compound; symmetry; case; experimental value; theory; remark; result
MoReS8W2; No. 187; -; -; rev-vdW-DF2; -; DOS within ~0.4 eV of EF 0.254 states/eV per atom
Mo2Se3Te5W2; No. 6; +0.5% [010] uniaxial strain; -; PBE+D3(BJ); -; "DOS within ~0.4 eV of EF 0.335 states/eV per atom; energy relative to the unstrained structure 0.132 meV per atom; tension-positive uniaxial stress 0.472 GPa"
Mo3NbS8; No. 44; (010) biaxial strain, ε = +1.6%; -; DFT (LDA); doubtful; DOS within ~0.4 eV of EF 0.236 states/eV per atom
AlPN2; P3m1; -; -; PBE+D3(BJ); -; DOS within ~0.4 eV of EF 0.163 states/eV per atom
Co7CuNb4; No. 10; +1.5% [001] uniaxial strain; -; RPBE; -; DOS within ~0.4 eV of EF 1.521 states/eV per atom
Al3Ni2Y; No. 191; -; -; DFT (LDA); -; DOS within ~0.4 eV of EF 0.480 states/eV per atom
Hf2N7Ti5; No. 12; C2/m site ordering, fraction of unlike pairs = 43%; -; WC; -; DOS within ~0.4 eV of EF 0.384 states/eV per atom
Co2FeGe8Ni; No. 123; P = 4 GPa; -; DFT-PBEsol; doubtful; DOS within ~0.4 eV of EF 0.482 states/eV per atom
TaSi5Ge6; P-4m2; -; -; DFT-PBE; -; DOS within ~0.4 eV of EF 0.307 states/eV per atom
Al12Ta; No. 204; -; -; AM05; -; DOS within ~0.4 eV of EF 0.459 states/eV per atom
Al10MoW; No. 149; under biaxial strain of +2% in the (0001) plane, other dimensions fixed; -; DFT-PBEsol; -; "DOS within ~0.4 eV of EF 0.205 states/eV per atom; energy relative to the unstrained structure 11.12 meV per atom; average in-plane stress (tensile positive) 5.630 GPa"
CuLaO4Sr; No. 63; -; -; rSCAN; -; DOS within ~0.4 eV of EF 0.247 states/eV per atom
iron (Fe); No. 139; -1.2% [001] uniaxial strain; unstrained Fe (γ, Fm-3m): ordered moment 0.7 μB (for Fe, neutron diffraction); DFT-PBE; -; "DOS within ~0.4 eV of EF 1.290 states/eV per atom; largest normal-mode wavenumber at the simulation cell's Brillouin-zone center 269.9 cm^-1; maximum site-projected spin moment 1.486 μ_B; energy relative to the unstrained structure 1.365 meV per atom; tension-positive uniaxial stress -2.789 GPa"
MgO8Re4; No. 166; -; -; MS2; -; DOS within ~0.4 eV of EF 0.233 states/eV per atom
CHf2N; No. 12; -2% [100] uniaxial strain; -; DFT-PBEsol; -; "DOS within ~0.4 eV of EF 0.202 states/eV per atom; energy relative to the unstrained structure 6.957 meV per atom; tension-positive uniaxial stress -8.983 GPa"
chromium nitride (CrN); No. 139; under biaxial strain of +1% in the (001) plane, other dimensions fixed; -; DFT-PBEsol; doubtful; DOS within ~0.4 eV of EF 0.617 states/eV per atom
Ru4Pt2NiAl7; P4mm; at 12 GPa; -; DFT (LDA); -; DOS within ~0.4 eV of EF 0.423 states/eV per atom
Pt3S6Se2Ti; No. 156; -; -; PBE+D3(BJ); doubtful; DOS within ~0.4 eV of EF 0.229 states/eV per atom
CNNbZr; No. 99; (001) biaxial strain, ε = +1.5%; -; DFT-PBE; -; "DOS within ~0.4 eV of EF 0.396 states/eV per atom; energy relative to the unstrained structure 10.17 meV per atom; average in-plane stress (tensile positive) 8.997 GPa"
CrFeNiPt; No. 25; -; -; DFT (LDA); -; "DOS within ~0.4 eV of EF 1.023 states/eV per atom; maximum site-projected spin moment 2.292 μ_B"
Au2CuSn3; P-3m1; +0.75% uniaxial strain along [0001]; -; DFT-PBE; -; DOS within ~0.4 eV of EF 0.342 states/eV per atom
MoSe4Sn; No. 164; P = 2 GPa; -; DFT (LDA); -; DOS within ~0.4 eV of EF 0.297 states/eV per atom
Hf2S3Te5W2; No. 6; fixed W2Mo2S3Te5 cell; -; DFT-PBE; -; DOS within ~0.4 eV of EF 0.653 states/eV per atom
Mo5CrN6; C2/m; -1% biaxial strain in the (001) plane; -; DFT (LDA); -; DOS within ~0.4 eV of EF 0.549 states/eV per atom